Within r2SCAN meta-GGA, orthorhombic Sr2CaAl2Ge2 (Immm) is found to have a Vzz(Sr) of 0.63 ×10²¹ V/m², a quadrupole asymmetry parameter for strontium of 0.28, an unsigned quadrupole coupling constant (QCC) of Sr of 4.66 MHz, a max. NQR freq. (Sr) of 0.772 MHz, a Vzz(Ca) of -1.72 ×10²¹ V/m² and a quadrupole asymmetry parameter for calcium of 0.43.